First-principles data

HSE12s gives Pd3Ni3GeSi5 (space group P4mm, no. 99) (uniaxial [110] strain of -1.2%) a calculated bandgap of 0.00 eV.

HSE03 predicts that Pd2Ag2Sn3 (space group Amm2) has a calculated bandgap of 0.00 eV.

vdW-DF-cx gives CaRhIn (space group Pnma, no. 62) a calculated bandgap of 0.00 eV.

HSE06 gives CaCu3O4 (space group Cmmm, no. 65) (uniaxial [010] strain of -1.5%) (remark: doubtful) a calculated bandgap of 2.62 eV.

HSE06 predicts that Sc6SeTe8 (space group P3m1, no. 156) ((0001) plane strained biaxially by +2%, remaining dimensions unchanged) has a calculated bandgap of 1.28 eV.

When Cu2CdSnSe4 (stannite, I-42m) is measured, the band gap is 0.9 eV (298 K). TM predicts that Cu2CdSnSe4 (space group Amm2, no. 38) has a calculated bandgap of 0.00 eV.

HSE06 predicts that CaRhO6Br (space group P312, no. 149) (biaxially strained by -1.2% in the (0001) plane) (remark: doubtful: two programs disagree under PBEsol) has a calculated bandgap of 2.66 eV.

When Mn3Ga (tetragonal DO22, I4/mmm) is measured, the band gap is 0 eV (a metal, no gap). revTPSS gives Mn3Ga (space group Pm-3m, no. 221) a calculated bandgap of 0.00 eV.

MS-PBEl gives CaAuAs (space group P-6m2, no. 187) (uniaxial [1-100] strain of -1.2%) a calculated bandgap of 0.00 eV.

HSE06 gives La6Cu2ZnAg3 (space group I4mm, no. 107) (cell parameters taken from Y6Cu2ZnAg3) a calculated bandgap of 0.00 eV.

B3PW91 gives GaAl4As5 (space group I-4m2) (-1% uniaxial strain along [110]) a calculated bandgap of 2.44 eV.

HSE06 predicts that Cr2TaHfC4 (space group P2/m) (remark: not the ground state) has a calculated bandgap of 0.00 eV.

HSE06 predicts that LiHfRhSn (space group F-43m, no. 216) has a calculated bandgap of 1.81 eV.

HSE06 gives CsGeO6Cl (space group P312) (-0.8% uniaxial strain along [11-20]) a calculated bandgap of 4.24 eV.

evGW@r²SCAN gives ordered MgSe0.25S0.25Te0.5 (space group Ama2, no. 40) a calculated bandgap of 3.67 eV.

LDA (VWN) gives Fe2RuNi2Cu (space group C2, no. 5) (collinear up-up-down state) a calculated bandgap of 0.00 eV.